Computed values

We ran r2SCAN+rVV10 on a surface In atom (bonded to 5 O, and to O of the adsorbate; 1.4 Å below the adsorbate-free surface's top heavy atom; one of 2 alike) beside the adsorbed product of the step OH* + MeOH → OMe* + H2O on bixbyite (Ia-3) In₂O₃ with a hydroxylated (111) face carrying bridging OH at an areal density of 3.4 nm⁻² (coverage 0.56 per nm²) (remark: the product may have lower forms) and found that its min. In-O bond distance is 2.16 Å, its largest bond length d(In–O) is 2.29 Å and its In–O bond length to the adsorbate is 2.27 Å.